First-principles data

r2SCAN gives erbium niobium carbide (ErNb3C4) (space group R-3m) a calculated density of 8.51 g cm⁻³, an E_compound − E_competing phases of 0 meV atom⁻¹ and a Fermi-level density of states of 0.33 per eV per atom.
isotropic Eliashberg theory in r2SCAN gives LaGeH (space group Cmcm) a superconducting critical temperature Tc (isotropic Migdal–Eliashberg, r2SCAN) of 0.0 K.
PBEsol, harmonic gives barium gallium silicide (BaGaSi) (space group P-6m2) (at: A) a lowest Γ-point optical phonon frequency (PBEsol, negative if imaginary) of 58 1/cm, a highest Γ-point phonon frequency without LO-TO splitting (PBEsol) of 351 1/cm, a lowest phonon frequency at cell-doubling q-points (PBEsol, negative if imaginary) of 23 1/cm, a most negative imaginary-mode wavenumber calculated with the PBEsol functional (0 if none) of 0 1/cm, a PBEsol highest phonon frequency ω_max of 351 1/cm and a PBEsol mean phonon frequency ⟨ω⟩ of 151 1/cm.
r2SCAN predicts that potassium lithium phosphide (KLi2P) (space group Pmmn) has a total magnetic moment per atom of 0.00 Bohr magnetons per atom.
r2SCAN+rVV10 predicts that AgGe2SbTe4 (space group R-3m) has a ΔHf of -0.05 eV/atom.
HSE06 gives CsAgO2H2 (space group C2) a calculated band gap Eg of 3.91 eV.
r2SCAN gives lutetium aluminum fluoride (LuAlF6) (space group R-3) a high-frequency dielectric constant of 2.08.
r2SCAN+rVV10 predicts that Nb2NaO4Br3 (space group Cmm2) (gap: HSE06, wavelength: 589, thickness: 500) has a calculated Kane energy EP of the lowest direct interband transition of 0.02 eV.
r2SCAN+rVV10 gives TeSeO4 (space group P2_1) a total magnetic moment per atom of 0.00 Bohr magnetons per atom.
PBEsol gives intermetallic Sc2MgAu (space group Fm-3m) a calculated density of 6.47 g cm⁻³ and a Fermi-level density of states of 0.86 per eV per atom.
r2SCAN+rVV10 predicts that InGaS3 (space group P-3m1) (remark: or more) has a maximum eigenvalue of the hole effective-mass tensor of 50 m_e.
r2SCAN predicts that potassium hexafluorohafnate (space group C2/c) has a ΔHf of -3.71 eV/atom.
r2SCAN+rVV10 gives TaRbO2Cl2 (space group P4/mmm) a ΔHf of -2.52 eV/atom.
Boltzmann equation in PET-MAD (on a structure that the potential relaxed and DFT didn't) predicts that actinium niobium oxide (AcNbO4) (space group I4_1/a) (temperature: 600) has an isotropic average of the lattice thermal conductivity κl at 600 K from MLP-based BTE calculations of 2.00 W/m-K, a largest principal value of the lattice thermal conductivity tensor at 600 K (machine learning interatomic potential, phonon BTE) of 2.00 W/m-K, a lattice thermal conductivity along the least conductive direction at 600 K (BTE, machine-learned potential) of 2.00 W/m-K, an anisotropy factor κ_lat(max)/κ_lat(min) at T = 600 K from the BTE with MLIP force constants of 1.00, an average isotopically pure lattice thermal conductivity at 600 K (BTE, machine-learning potential) of 2.00 W/m-K and an average phonon linewidth as a percentage of frequency at 600 K from a BTE calculation with a machine learning potential (MLP) of 5.2 %.
HSE06 predicts that CuHS (space group P21) has a calculated direct band gap of 2.77 eV.
r2SCAN gives intermetallic AgAu3 (space group I4/mmm) a total magnetic moment per atom of 0.00 Bohr magnetons per atom.